Calculated properties

orthorhombic YSc2In2N5 (space group Imm2) by r2SCAN meta-GGA -> lowest ω_opt(Γ) (< 0 if imaginary) 103.1 cm^-1, average κL at 300 K 8.131 W m⁻¹ K⁻¹, direction-averaged lattice contribution to the thermal conductivity at 300 K with every element isotopically pure 8.134 W m⁻¹ K⁻¹
orthorhombic MnPtNi4 (space group Cmmm), +0.75% uniaxial strain along [100] by r2SCAN meta-GGA -> lowest ω_opt(Γ) (< 0 if imaginary) 136.9 cm^-1
Ta10MoW (space group C2/m), -0.75% biaxial strain in the (001) plane by EAM (force field) -> lowest ω_opt(Γ) (< 0 if imaginary) 71.36 cm^-1
Cs2Al2As2S (space group C2/m), at 4 GPa by B3LYP -> lowest ω_opt(Γ) (< 0 if imaginary) 56.46 cm^-1
tetragonal ZnIn2Se4 (space group P-42m), -2% biaxial strain in the (001) plane by DFT-LDA -> lowest ω_opt(Γ) (< 0 if imaginary) 49.05 cm^-1
tetragonal Sc2SbSe (space group P4/mmm) by DFT (PBEsol) -> lowest ω_opt(Γ) (< 0 if imaginary) 62.05 cm^-1
rhombohedral InS (space group R-3m), -3% biaxial strain in the (0001) plane by r²SCAN+D3(BJ) -> lowest ω_opt(Γ) (< 0 if imaginary) 48.23 cm^-1
hexagonal HgSnS2 (space group P63mc) by r²SCAN+rVV10 -> lowest ω_opt(Γ) (< 0 if imaginary) 12.96 cm^-1
SrCaAuSb (space group F-43m) by DFT (PBEsol) -> lowest ω_opt(Γ) (< 0 if imaginary) 44.67 cm^-1
triclinic Ge2SSe3 (space group P-1) by r²SCAN+rVV10 -> lowest ω_opt(Γ) (< 0 if imaginary) 82.22 cm^-1
rhombohedral SrCd2TeO6 (space group R-3) by optPBE-vdW -> lowest ω_opt(Γ) (< 0 if imaginary) 68.72 cm^-1
rhombohedral Ge8S3Se4Te (space group R3m) by r2SCAN meta-GGA -> lowest ω_opt(Γ) (< 0 if imaginary) 24.94 cm^-1, average κL at 300 K 1.366 W m⁻¹ K⁻¹, in-plane (⊥ c) lattice thermal conductivity at 300 K 1.734 W m⁻¹ K⁻¹, lattice thermal conductivity in the c direction at 300 K 0.631 W m⁻¹ K⁻¹, direction-averaged lattice contribution to the thermal conductivity at 300 K with every element isotopically pure 1.375 W m⁻¹ K⁻¹
cubic ScWV4 (space group F-43m) by r2SCAN meta-GGA -> lowest ω_opt(Γ) (< 0 if imaginary) 93.14 cm^-1
ScPdSn (space group P63mc) by PET-MAD-S 1.6 (machine-learned potential) -> lowest ω_opt(Γ) (< 0 if imaginary) 77.64 cm^-1
orthorhombic Mn2FeNi (space group Pmm2), at 6 GPa by MEAM (force field) -> lowest ω_opt(Γ) (< 0 if imaginary) 122.2 cm^-1
tetragonal PbTa2O6 (space group P4/mmm), +0.75% uniaxial strain along [001] by DFT (PBEsol) -> lowest ω_opt(Γ) (< 0 if imaginary) -42.04 cm^-1, one-third of the trace of the high-frequency dielectric tensor 6.082, directionally averaged long-wavelength refractive index 2.466, birefringence n∥ − n⊥ relative to the optic axis -0.079
orthorhombic NiCoAl (space group Cmcm) by PET-OMat-S (machine-learned potential) -> lowest ω_opt(Γ) (< 0 if imaginary) 74.07 cm^-1
trigonal AgGaS2 (space group P3m1) by DFT-LDA -> lowest ω_opt(Γ) (< 0 if imaginary) 65.15 cm^-1
L12 TiPd3, -3% uniaxial strain along [111] by r2SCAN meta-GGA -> lowest ω_opt(Γ) (< 0 if imaginary) 130.5 cm^-1
tetragonal Zn2SSe (space group I-42d), +1% biaxial strain in the (110) plane, other dimensions held by Stillinger-Weber (force field) -> lowest ω_opt(Γ) (< 0 if imaginary) 121.5 cm^-1
trigonal Hf2TaSe4Te2 (space group P3m1), +1% uniaxial strain along [1-100] by rVV10 -> lowest ω_opt(Γ) (< 0 if imaginary) 17.85 cm^-1
hexagonal Sr3BPO3 (space group P63/mmc) by r2SCAN meta-GGA -> lowest ω_opt(Γ) (< 0 if imaginary) 62.77 cm^-1, one-third of the trace of the high-frequency dielectric tensor 4.386, directionally averaged long-wavelength refractive index 2.094, birefringence n∥ − n⊥ relative to the optic axis -0.086
Pd4AuIn (space group C2/m), at 6 GPa by PET-MAD-S 1.6 (machine-learned potential) -> lowest ω_opt(Γ) (< 0 if imaginary) 100.9 cm^-1
rhombohedral BeZn3STe3 (space group R3m) by DFT (PBEsol) -> lowest ω_opt(Γ) (< 0 if imaginary) 60.30 cm^-1
LiI (space group P-3m1), +1% uniaxial strain along [1-100], other dimensions held by vdW-DF2 -> lowest ω_opt(Γ) (< 0 if imaginary) 45.46 cm^-1
monoclinic Sn2As2Te5 (space group Cm), on the lattice of Sn2Sb2Te5 by PET-OMat-S (machine-learned potential) -> lowest ω_opt(Γ) (< 0 if imaginary) -82.49 cm^-1
rhombohedral AcAlF6 (space group R-3m), at 8 GPa by r2SCAN meta-GGA -> lowest ω_opt(Γ) (< 0 if imaginary) -86.09 cm^-1, one-third of the trace of the high-frequency dielectric tensor 2.434, directionally averaged long-wavelength refractive index 1.560, birefringence n∥ − n⊥ relative to the optic axis 0.015
monoclinic In2Br4ICl (space group Cm) by HSE06+D3 -> lowest ω_opt(Γ) (< 0 if imaginary) 49.74 cm^-1
tetragonal FePtNi (space group I4mm), +2.4% biaxial strain in the (110) plane by PET-OMat-S (machine-learned potential) -> lowest ω_opt(Γ) (< 0 if imaginary) 104.8 cm^-1
Ir5Tl (space group Cmmm), on the lattice of Pt5Tl by HSE06 hybrid DFT -> lowest ω_opt(Γ) (< 0 if imaginary) -113.0 cm^-1
CaBeF4 (space group I41/a), +1.8% shear strain between [110] and [001] by DFT (PBEsol) -> lowest ω_opt(Γ) (< 0 if imaginary) 140.0 cm^-1, one-third of the trace of the high-frequency dielectric tensor 2.254, directionally averaged long-wavelength refractive index 1.502 [experimental value: unstrained CaBeF4 (I41/amd): refractive index = 1.388 (at 589 nm, least principal value)]
hexagonal V3N (space group P6322), on the lattice of W3N by DFT (PBEsol) -> lowest ω_opt(Γ) (< 0 if imaginary) 114.1 cm^-1